Formula  Symmetry  Theory  Result
Na3La2PuTe6  No. 12  r2SCAN+rVV10  m_e*[010] 8.7 m_e
SrPtP  No. 26  r2SCAN  per-atom electron population of the occupied Pt(5d) states 9.1; mean energy of the filled platinum 5d states measured from the valence band edge -3.89 eV; per-atom electron population of the occupied P(3p) states 4.2; mean energy of the filled phosphorus 3p states measured from the valence band edge -3.67 eV
PtGaO4  No. 109  r2SCAN  ρλ figure of merit along the worst transport axis 187 ×10⁻¹⁶ Ω m²; charge-current spin polarization P_j -100 %
Ag6Ga5Al  C2/m  r2SCAN  ε_2 at 0.5 eV excluding the intraband (Drude) term 90; ε_2 at 0.75 eV excluding the intraband (Drude) term 54; ε_2 at 1 eV excluding the intraband (Drude) term 33; ε_2 at 1.25 eV excluding the intraband (Drude) term 23; ε_2 at 1.5 eV excluding the intraband (Drude) term 18; ε_2 at 2 eV excluding the intraband (Drude) term 18
K2TiOs3O12  No. 5  r2SCAN  minimum osmium–oxygen bond distance d_min 1.78 Å; minimum titanium–oxygen bond distance d_min 1.83 Å; minimum potassium–oxygen bond distance d_min 2.82 Å
Ti2NbFe  No. 123  r2SCAN  Re(ε) at 633 nm -3.9; imaginary relative permittivity (2nk) at 633 nm 24
BaRh2Al5  No. 71  r2SCAN  unscreened free-electron (Drude) plasma energy 4.61 eV; unscreened plasma energy (minimum over polarisation directions) 3.80 eV; lowest plasmon energy 12.82 eV; plasmonic FOM (−Re ε/Im ε) at 633 nm 0.59; solar-weighted absorptance of an optically thick sample 39 %; daylight transmittance of a 10 nm film 41 %
Cs2CdZnP2  Ibam  r2SCAN+rVV10  energy above the convex hull 23 meV/atom; cohesive energy 2.44 eV per atom; volumetric mass density 5.11 g cm⁻³
Ti4NiAl11  P4mm  r2SCAN  V_zz at the Ni nucleus 4.80 ×10²¹ V/m²; Ni-site field-gradient asymmetry parameter 0.00; magnitude of C_Q(Ni) 18.8 MHz; position of the highest-frequency peak in the nickel NQR spectrum 9.39 MHz
ScNiIrSn  No. 216  r2SCAN  wavelength at the reflectance minimum 560 nm; reflectance at the dip 39 %
MnAl  No. 141  r2SCAN  plasma energy 4.63 eV; RMS Fermi velocity 5.61 ×10⁵ m/s; figure of merit ρ_0λ 15.5 ×10⁻¹⁶ Ω m²; lowest free-carrier plasma energy 3.52 eV; maximum plasma frequency 5.09 eV; figure of merit ρλ along the optimal transport axis 14.1 ×10⁻¹⁶ Ω m²
Tl4SBrF  No. 11  r2SCAN+rVV10  average QTAIM charge of Tl 0.62 e; average QTAIM charge of S -1.00 e; average QTAIM charge of Br -0.68 e; average QTAIM charge of F -0.79 e
Hf5Mn4In  No. 123  r2SCAN + SOC  magnetic anisotropy constant K 11.9 MJ/m³; E_MCA 6.6 meV per magnetic atom
SrCaGaSn  No. 38  r2SCAN  ΔE_f -0.67 eV per atom
Zr3Pd2PtIn3  No. 189  r2SCAN  mean atomic volume 19.6 Å³/atom
NaBa3TaO6  No. 167  r2SCAN  Pugh ratio (K/G) 2.14; longitudinal sound velocity 4.83 km/s; S-wave velocity V_S 2.59 km/s; Debye velocity 2.90 km/s; characteristic Debye temperature Θ 338 K; theoretical minimum κ_L 0.86 W m-1 K-1